First-principles data

| Formula | Symmetry | System | Theory | Remark | Result | measured |
|---|---|---|---|---|---|---|
| monoclinic Ge2N4Sn | P2_1/m | (0 1 0) surface, 4.8 Å film | GGA-PBEsol | doubtful: the gap is so narrow that the bands may be crossed or inverted | calculated energy band gap 0.11 eV | - |
| triclinic Al3Ga4O12Sc | P1 | - | r²SCAN+rVV10 | - | formation energy -2.79 eV atom⁻¹ | - |
| Y2O2Te | I4/mmm | (100) surface, 3.9 Å film | SevenNet-0 (machine-learned potential) | - | surface energy per unit area 0.68 J/m² | - |
| monoclinic AgCs4LiO8V2 | Cm | - | r²SCAN+rVV10 | doubtful | electron effective mass m* 4.15 mₑ | - |
| rhombohedral AuCoHf2Sn2 | R3m | - | MACE-MPA-0 (machine-learned potential) | - | formation energy -0.47 eV atom⁻¹ | - |
| orthorhombic Hf2O8SiSn | Pmm2 | - | SevenNet-l3i5 (machine-learned potential) | doubtful: the cell and its end members may not have kept one structure | mixing energy relative to HfSiO4 and HfSnO4 in the Pmma structure -0.610 meV atom⁻¹ | - |
| rhombohedral AuSbTe2 | R3m | - | PET-MAD-S 1.6 (machine-learned potential) | - | bulk modulus 46 GPa | - |
| quicklime | - | - | GGA-PBE | - | cell length a 4.831 angstrom; D_calc 3.303 g/cc; average nearest-neighbor distance 2.416 angstrom; smallest interatomic separation 2.416 angstrom | a = 4.811 Å, density 3.34 g/cm³ (cubic, 298 K) |
| trigonal S8SnZr3 | P-3m1 | 2D sheet, 3 layers | optB86b-vdW | doubtful | mean density of states in a window of roughly ±0.2 eV centred on EF 0.084 states/eV per atom | - |
| rock salt indium(III) nitride | - | (0 0 1) surface, 9.3 Å film | WC | doubtful | mean density of states in a window of roughly ±0.2 eV centred on EF 0.066 states/eV per atom | - |
| rhombohedral ordered AlAs0.2Sb0.8 | R3m | (11-20) surface, 6.4 Å film | PBE+D3(BJ) | doubtful: it includes the strain energy of another functional's geometry | surface energy per unit area 0.82 J/m² | - |
| cubic ordered Rb0.75Na0.25 | Fm-3m | - | GGA-PBEsol | - | mean density of states in a window of roughly ±0.4 eV centred on EF 0.749 states/eV per atom; ħω_p (directional average) 3.098 eV; direction-averaged ρλ 31.07 10⁻¹⁶ Ω m² | - |
| NiAs-type titanium arsenide | - | (11-20) surface, 3.6 Å film | GGA-PBEsol | - | average nearest-neighbor distance 2.480 angstrom; film thickness t from the outermost nuclear positions 2.372 angstrom; smallest interatomic separation 2.480 angstrom | - |
| Ga4Ta3NbO16 | I-42m | - | GGA-PBEsol | - | D_calc 6.652 g/cc; average nearest-neighbor distance 1.965 angstrom; cell length a 5.399 angstrom; unit-cell parameter c 20.05 angstrom; mean Nb–neighbor distance (6 nearest neighbors) 1.972 angstrom; mean Ta–neighbor distance (6 nearest neighbors) 1.972 angstrom | - |
| SnPtS2Se2 | P3m1 | Bi substituting for Se (site 1 of 4), 1 in 12 | r²SCAN+D3(BJ) | - | cell length a 3.701 angstrom; unit-cell parameter c 22.95 angstrom; average distance from the dopant site to its 3 nearest neighbors 2.717 angstrom; per-atom volume change ΔV/V0 0.618 % | - |
| Zr3TaSe8 | P2/m | sheet, 1 layer | r²SCAN+rVV10 | - | mean density of states in a window of roughly ±0.2 eV centred on EF 0.297 states/eV per atom | - |